- Cu2ZnSiSe4 in Pmn21, #31: SevenNet-0 (machine-learned potential) volume 22 Å³ per atom
- Ce2Rh3Al in R-3m, #166: r²SCAN (remark: doubtful: a missing or small moment may come from starting with too little spin, or none) elastic constant C44 16.00 GPa
- TaVO4 in Pmn21, #31: MACE-MPA-0 (machine-learned potential) volume 12 Å³ per atom
- MnFe3S4 in P-42m, #111: r²SCAN formation energy -0.6 eV per atom